At the PBEsol level, RbZnScBr6 (P312) shows a G_VRH of 6.07 GPa, a VRH Young's modulus of 16.09 GPa, an elastic constant C11 of 32.20 GPa, an elastic constant C12 of 14.59 GPa and an elastic constant C13 of 10.63 GPa. At the PET-MAD-S 1.6 (machine-learned potential) level, Ru4RhPt (P-6m2) shows a G_VRH of 125.7 GPa, a VRH Young's modulus of 327.0 GPa, an elastic constant C11 of 463.3 GPa, an elastic constant C12 of 195.6 GPa, an elastic constant C13 of 164.6 GPa and an elastic constant C33 of 492.2 GPa. At the PBEsol level, CsLiS (R-3m) shows a G_VRH of 3.77 GPa, a VRH Young's modulus of 9.27 GPa, an elastic constant C11 of 22.28 GPa, an elastic constant C12 of 4.79 GPa and an elastic constant C13 of 2.13 GPa. At the MACE-MPA-0 (machine-learned potential) level, Cs2SeN2 (R-3m) (remark: doubtful: it relaxed to a cell whose proportions differ from the given one's by over 8%) shows a G_VRH of 4.76 GPa, a VRH Young's modulus of 12.89 GPa, an elastic constant C11 of 26.09 GPa, an elastic constant C12 of 14.32 GPa, an elastic constant C13 of 10.60 GPa and an elastic constant C33 of 15.55 GPa. According to PET-OMat-S (machine-learned potential), InAl3P3Bi (P3m1) has a G_VRH of 28.51 GPa, a VRH Young's modulus of 73.76 GPa, an elastic constant C11 of 93.47 GPa, an elastic constant C12 of 41.51 GPa, an elastic constant C13 of 37.07 GPa and an elastic constant C33 of 119.5 GPa. At the PET-OMat-S (machine-learned potential) level, CoCu2 (C2/m) shows a G_VRH of 55.77 GPa, a VRH Young's modulus of 149.3 GPa, a νH of 0.339, a longitudinal wave speed cL in a polycrystal of 5.070 km s⁻¹, a polycrystalline transverse sound velocity of 2.503 km s⁻¹ and a Debye temperature from elastic constants of 369.9 K. According to EAM (force field), Al2AuCu9 (P-3m1) has a G_VRH of 18.15 GPa, a VRH Young's modulus of 51.15 GPa, a highest Gamma-point phonon wavenumber of the calculated cell of 285.7 cm-1, an E_mix (ref. AuCu3 and AlCu3, both Pm-3m) of -1.234 meV atom⁻¹, a νH of 0.409 and a longitudinal wave speed cL in a polycrystal of 3.703 km s⁻¹. According to MACE-MPA-0 (machine-learned potential), TiW5Sb2 (P-4m2) has a G_VRH of 67.04 GPa, a VRH Young's modulus of 187.2 GPa, an elastic constant C11 of 457.6 GPa, an elastic constant C12 of 230.7 GPa, an elastic constant C13 of 225.7 GPa and an elastic constant C33 of 437.8 GPa. At the PBEsol level, MgSnP2O8 (C2/m) shows a G_VRH of 60.14 GPa, a VRH Young's modulus of 145.2 GPa, a νH of 0.207, a longitudinal wave speed cL in a polycrystal of 6.369 km s⁻¹ and a polycrystalline transverse sound velocity of 3.871 km s⁻¹. At the PET-MAD-S 1.6 (machine-learned potential) level, AuPd2In3 (P4/mmm) shows a G_VRH of 14.76 GPa, a VRH Young's modulus of 42.33 GPa, an elastic constant C11 of 115.2 GPa, an elastic constant C12 of 101.2 GPa, an elastic constant C13 of 103.4 GPa and an elastic constant C33 of 115.5 GPa. At the PET-OMAD-S (machine-learned potential) level, ordered InSb0.6As0.4 (C2) shows a G_VRH of 21.60 GPa, a VRH Young's modulus of 56.05 GPa, a νH of 0.297, a Vickers hardness (empirical model) of 3.262 GPa, a longitudinal wave speed cL in a polycrystal of 3.634 km s⁻¹ and a polycrystalline transverse sound velocity of 1.952 km s⁻¹. At the HSE06+D3(BJ) level, GaAt3 (C2/m) shows a G_VRH of 9.75 GPa, a VRH Young's modulus of 24.97 GPa, a highest Gamma-point phonon wavenumber of the calculated cell of 181.1 cm-1 and a νH of 0.281.